First-principles data

beta-silicon nitride (P6<sub>3</sub>/m, #176), oxygen interstitial defect complexed with an oxygen interstitial defect (O<sub>i</sub>–O<sub>i</sub>), charge -1, C1 symmetry, atom: the defect's O with the shorter distance to its nearest Si, with 2 Si as neighbours
functional: DFT (r2SCAN)
highest local vibrational mode (LVM) frequency with only this atom allowed to move: 833 cm⁻¹
Einstein wavenumber along the intermediate principal axis (all other atoms fixed): 511 cm⁻¹
Einstein wavenumber along the softest principal axis (all other atoms fixed): 444 cm⁻¹

monoclinic zirconium dioxide, hydrogen interstitial defect complexed with silicon replacing zirconium (H<sub>i</sub>–Si<sub>Zr</sub>), charge -1, C1 symmetry, atom: the defect's Si, with 1 H, 3 O and 1 Zr as neighbours
functional: DFT (r2SCAN)
highest local vibrational mode (LVM) frequency with only this atom allowed to move: 698 cm⁻¹
Einstein wavenumber along the intermediate principal axis (all other atoms fixed): 640 cm⁻¹
Einstein wavenumber along the softest principal axis (all other atoms fixed): 575 cm⁻¹

4H-silicon carbide, hydrogen interstitial defect complexed with arsenic replacing silicon (H<sub>i</sub>–As<sub>Si</sub>), 4H polytype, charge 0, Cs symmetry, atom: the defect's H, with 3 Si, 1 As and 3 C as neighbours
functional: DFT (r2SCAN)
highest local vibrational mode (LVM) frequency with only this atom allowed to move: 1465 cm⁻¹
Einstein wavenumber along the intermediate principal axis (all other atoms fixed): 1429 cm⁻¹
Einstein wavenumber along the softest principal axis (all other atoms fixed): 1402 cm⁻¹

monoclinic hafnia, nitrogen replacing oxygen complexed with indium replacing hafnium (N<sub>O</sub>–In<sub>Hf</sub>), charge +1, at a 3-fold site of O, C1 symmetry, atom: the defect's N, with 1 O and 2 Hf as neighbours
functional: DFT (r2SCAN)
highest local vibrational mode (LVM) frequency with only this atom allowed to move: 761 cm⁻¹
Einstein wavenumber along the intermediate principal axis (all other atoms fixed): 585 cm⁻¹
Einstein wavenumber along the softest principal axis (all other atoms fixed): 348 cm⁻¹

hafnium orthosilicate (I4<sub>1</sub>/amd, #141), nitrogen replacing oxygen (N<sub>O</sub>), charge 0, Cs symmetry, atom: the defect's N, with 1 Si and 2 Hf as neighbours
functional: DFT (r2SCAN)
highest local vibrational mode (LVM) frequency with only this atom allowed to move: 896 cm⁻¹
Einstein wavenumber along the intermediate principal axis (all other atoms fixed): 489 cm⁻¹
Einstein wavenumber along the softest principal axis (all other atoms fixed): 352 cm⁻¹

α-quartz silicon dioxide (P3<sub>2</sub>21, #154), oxygen vacancy defect complexed with boron replacing silicon (Vac<sub>O</sub>–B<sub>Si</sub>), charge +1, C1 symmetry, atom: the defect's B, with 3 O as neighbours
functional: DFT (r2SCAN)
highest local vibrational mode (LVM) frequency with only this atom allowed to move: 1139 cm⁻¹
Einstein wavenumber along the intermediate principal axis (all other atoms fixed): 1108 cm⁻¹
Einstein wavenumber along the softest principal axis (all other atoms fixed): 618 cm⁻¹

diamond cubic silicon (Fd-3m, #227), nitrogen interstitial defect (N<sub>i</sub>), charge +1, C2v symmetry, atom: the defect's N, with 3 Si as neighbours
functional: DFT (r2SCAN)
highest local vibrational mode (LVM) frequency with only this atom allowed to move: 755 cm⁻¹
Einstein wavenumber along the intermediate principal axis (all other atoms fixed): 730 cm⁻¹
Einstein wavenumber along the softest principal axis (all other atoms fixed): 263 cm⁻¹

IGZO (P2/m, #10), oxygen self-interstitial complexed with aluminum replacing gallium (O<sub>i</sub>–Al<sub>Ga</sub>), Ga and Zn ordered in rows, charge 0, Cs symmetry, atom: the defect's O, with 1 O, 1 Al and 1 In as neighbours
functional: DFT (r2SCAN)
highest local vibrational mode (LVM) frequency with only this atom allowed to move: 722 cm⁻¹
Einstein wavenumber along the intermediate principal axis (all other atoms fixed): 604 cm⁻¹
Einstein wavenumber along the softest principal axis (all other atoms fixed): 227 cm⁻¹

HZO (Pc, #7), hydrogen interstitial defect complexed with yttrium replacing hafnium (H<sub>i</sub>–Y<sub>Hf</sub>), polar orthorhombic phase, Hf and Zr in alternate (001) planes, charge -2, C1 symmetry, atom: the defect's H, with 1 Zr, 1 Hf, 5 O and 1 Y as neighbours
functional: DFT (r2SCAN)
highest local vibrational mode (LVM) frequency with only this atom allowed to move: 1474 cm⁻¹
Einstein wavenumber along the intermediate principal axis (all other atoms fixed): 1172 cm⁻¹
Einstein wavenumber along the softest principal axis (all other atoms fixed): 1085 cm⁻¹